DFT-PBEsol gives a Ta5Ru6Cu(001) slab in Immm (thickness t = 13.1 Å) a surface energy of 2.70 J/m2.
DFT-PBEsol gives CaHf5Al2N2 in P1 (close dopant pair) an electronic density of states near the Fermi level (within about 0.4 eV) of 0.555 states/eV per atom and an E_int of the pair (< 0 for attraction) of -0.035 eV.